First-principles data

Formula & Symmetry & Case & experiment & Functional & Remark & Result \\
\hline
CaPbC$_2$O$_6$ & R$\bar{3}$ & - & - & LDA+U & - & volume 12.8 Å³/atom \\
GaSi$_{11}$ & Cm & - & - & PET-MAD-S 1.6 (machine-learned potential) & - & volume 15.5 Å³/atom \\
Ag$_2$CuSn & P2$_1$/m & -1.2% biaxial strain in the (001) plane & - & PET-OMat-S (machine-learned potential) & - & volume 17.8 Å³/atom \\
half-Heusler LiMgP & F-43m & - & - & PBEsol & - & frequency of the lowest Γ-point optical mode (negative values denote imaginary frequencies) 307.2 1/cm; one-third of the trace of the high-frequency dielectric tensor 7.017; orientationally averaged refractive index in the long-wavelength limit 2.649; birefringence (n$_e$ − n$_o$) 0.000 \\
W$_3$Ta$_5$ & Cmm2 & - & - & EAM (force field) & without LO-TO splitting & highest-frequency Γ mode without LO–TO splitting 207 1/cm \\
MnBr$_2$ & P$\bar{3}$m1 & on the lattice of CoBr2 & unstrained MnBr2 (CdI2 type, P-3m1): ordered moment = 5 μB (for Mn) & PBE & - & maximum spin magnetic moment on a single atom 4.437 μB \\
PbCd$_2$ZnSe$_4$ & P3m1 & at 4.5 GPa & - & PBE & - & volume 27.7 Å³/atom \\
Zr$_3$NbTi$_4$Si$_8$ & Pmm2 & - & - & revPBE & - & E$_f$ -0.48 eV atom⁻¹ \\
rock-salt InN & Fm$\bar{3}$m & - & InN (wurtzite, P63mc): Debye temperature = 660 K (calorimetric, calorimetry) & r2SCAN & - & VRH Poisson's ratio 0.254; polycrystalline longitudinal elastic wave velocity v$_l$ 6.266 km s⁻¹; polycrystalline transverse sound velocity 3.598 km s⁻¹; Debye temperature from elastic constants 510.4 K \\
ordered MgS$_{0.5}$Se$_{0.5}$ & R$\bar{3}$m & +1.2% biaxial strain in the (11-20) plane & - & HSE06@PBE & - & theoretical bandgap energy 2.80 eV \\
rhombohedral Sb & - & at 1.5 GPa & - & PET-OMat-S (machine-learned potential) & - & frequency of the lowest Γ-point optical mode (negative values denote imaginary frequencies) 106.7 1/cm \\
CrN & P6$_3$/mmc & on the lattice of WN & - & PBEsol & - & mean nearest-neighbour (NN) spacing 2.177 Å; avg. NN distance at the Cr site (6 neighbors) 2.177 Å \\